Computed values

LDA predicts that cadmium replacing scandium (Cd_Sc) (site 2 of 3) in B-type scandium oxide (1 of 18 replaced) (remark: doubtful: the moment doesn't fit the electron count, so bands are partly filled on this k-mesh) has a net magnetic moment of the simulation cell (spin only) of 0.870 Bohr magnetons and a largest on-site spin moment of 0.161 Bohr magnetons.
PBEsol gives scandium replacing germanium (Sc_Ge) in Gd2GeO5 [P2_1/c, monoclinic] (1 of 4 replaced) a net magnetic moment of the simulation cell (spin only) of 55 Bohr magnetons and a largest on-site spin moment of 6.849 Bohr magnetons.
r2SCAN+rVV10 gives cobalt replacing germanium (Co_Ge) in Zr3GeO8 [I-42m, tetragonal] (1 of 4 replaced) a net magnetic moment of the simulation cell (spin only) of 5 Bohr magnetons and a largest on-site spin moment of 3.155 Bohr magnetons.
r2SCAN gives a neutral bromine-on-silver antisite defect (Br_Ag) (4-fold site) in CsAgBr2Cl [I4/mmm, tetragonal] (30-atom simulation cell) (remark: doubtful: the moment doesn't fit the electron count, so bands are partly filled on this k-mesh) a net magnetic moment of the simulation cell (spin only) of 0.514 Bohr magnetons and a largest on-site spin moment of 0.067 Bohr magnetons.
PBEsol+SOC gives germanium replacing oxygen (Ge_O) (4-fold site) in barium zirconate (BaZrO3) [I4/mcm, tetragonal] (1 of 24 replaced) a net magnetic moment of the simulation cell (spin only) of 1.992 Bohr magnetons, a largest on-site spin moment of 0.615 Bohr magnetons and a largest orbital moment magnitude on any atom of 0.021 Bohr magnetons.
r2SCAN+rVV10 gives manganese replacing niobium (Mn_Nb) in NbAu2 [P6/mmm, hexagonal] (1 of 9 replaced) (remark: doubtful) a net magnetic moment of the simulation cell (spin only) of 4.372 Bohr magnetons.
LDA predicts that selenium replacing bromine (Se_Br) in C2NH8Br [P2_1/m, monoclinic] (1 of 4 replaced) has a net magnetic moment of the simulation cell (spin only) of 1 Bohr magnetons and a largest on-site spin moment of 0.769 Bohr magnetons.
revTPSS gives a neutral Al vacancy in LiAlO2 [I41/amd] (40-atom cell) a net magnetic moment of the simulation cell (spin only) of 3 Bohr magnetons and a largest on-site spin moment of 0.522 Bohr magnetons.
HSE06 gives indium replacing silicon (In_Si) (site 2 of 2) in alpha-silicon nitride [P31c, trigonal] (1 of 12 replaced) a net magnetic moment of the simulation cell (spin only) of 1 Bohr magnetons and a largest on-site spin moment of 0.224 Bohr magnetons.
r2SCAN+rVV10 gives hafnium replacing lanthanum (Hf_La) in LiLa2FeO6 [R-3, rhombohedral] (1 of 8 replaced) (remark: not the ground state) a net magnetic moment of the simulation cell (spin only) of 11 Bohr magnetons and a largest on-site spin moment of 2.379 Bohr magnetons.
PBEsol+U gives a neutral titanium interstitial (Ti_i) in Ba2TiSnO6 [Fm-3m, cubic] (40-atom simulation cell) a net magnetic moment of the simulation cell (spin only) of 2 Bohr magnetons and a largest on-site spin moment of 1.032 Bohr magnetons.
vdW-DF-cx gives tellurium replacing bromine (Te_Br) in Cs2HfBrI5 [I4mm, tetragonal] (1 of 4 replaced) a net magnetic moment of the simulation cell (spin only) of 1 Bohr magnetons and a largest on-site spin moment of 0.672 Bohr magnetons.